Calculated properties

Q: What does DFT (PBEsol) give for Sr-site-substituted SrTiO<sub>3</sub> in the perovskite structure (1 Ca per 8 f.u.) (unstressed) (remark: not checked against measurements)?
A: The energy measured from the phase-separated perovskites 0.875 SrTiO<sub>3</sub> + 0.125 CaTiO<sub>3</sub> is 28.8 meV per formula unit.